First-principles data

At the DFT (r2SCAN) level, YTiNO₂ in I2₁2₁2₁ shows a CBM effective mass of 0.82 m_0.

At the M06 level, Mg2ZnO3 in P-6m2 (-1% biaxial strain in the (0001) plane) shows a calculated direct gap Eg,dir of 4.972 eV.

At the BEEF-vdW level, Ti3Ir2NiAl3 in P-62m shows a volume per atom of 15.0 Å^3/atom.

According to DFT-PBEsol, Ga₂AlN₃ in Imm2 (ε_biax = -1% in the (001) plane) has a volume per atom of 11.0 Å^3/atom.

According to N12, La2AsTe in P4/mmm has an electronic DOS in a window of about ±0.2 eV centered on the Fermi energy of 0.523 states/eV per atom, a Fermi velocity averaged over the Fermi surface of 5.037 10⁵ m/s, a Hill shear modulus of 33.14 GPa, an E_Hill of 84.42 GPa, an elastic tensor component C11 of 105.5 GPa and an elastic tensor component C12 of 66.16 GPa.

At the hybrid DFT (HSE06) level, Fe₇Co in R3̄m shows an E_f of -0.10 eV/atom.

According to DFT-PBEsol, CaPtCuGe₂ in I4̄m2 has a volume per atom of 17.8 Å^3/atom.

According to DFT (r2SCAN), MnAu₂Ga in Fm3̄m (under uniaxial strain of +1.2% in the [110] direction) has a volume per atom of 16.4 Å^3/atom.

At the rVV10 level, Hf2SnSSe5 in Cm (+2% uniaxial strain along [010]) shows a frequency of the lowest Γ-point optical mode (negative values denote imaginary frequencies) of 37.44 cm⁻¹.

At the DFT (r2SCAN) level, NbRhBi in F4̄3m shows an a of 6.310 angstrom, a volumetric mass density of 10.70 g/cm³, a mean NN distance of 2.732 angstrom and an average nearest-neighbor distance around Bi (CN = 4) of 2.732 angstrom.

At the hybrid DFT (HSE06) level, BaCaGe₂O₆ in Fm3̄m (using the BaSrGe₂O₆ cell parameters) shows a calculated direct gap Eg,dir of 1.495 eV.

According to SCAN+rVV10, ordered Ge₀.₈Si₀.₂ in I4/mmm has a volume per atom of 18.0 Å^3/atom.